Calculated properties

r2SCAN with HSE06 band edges gives F on O's site in LaV2O6(IO3) (Pbcm) (site 4d at 0.48 1.0 0.25) an emission width at 300 K (hole capture at charge 0) of 0.74 eV.
r2SCAN with HSE06 band edges predicts that Sb substituting for Ge in Li2SrGeS4 (No. 121) (in the growth regime where the defect forms most readily) has a formation energy with Fermi level in mid gap of 0.60 eV.